DFT results

amorphous form of InGaZnO₄, Ga atom (with a share of the trapped electrons; neighbours O at 1.90, 1.92 and 1.94 Å; nearest metal Zn at 2.59 Å; 3.98 Å from the defect) at an O vacancy holding one H (charge -1; as H on metal; the missing O was bonded to 1 In, 2 Ga and 1 Zn; nearest metals Ga at 1.8 Å, Ga at 2.1 Å, In at 2.3 Å, Zn at 2.4 Å and In at 3.7 Å); DFT-r2SCAN (remark: a learned potential made the glass; metals trap two of the electrons, and in HSE06 such forms are almost never as stable as charge +1); gain of s electrons in the atom's sphere (relative to the same atom without the defect): 0.10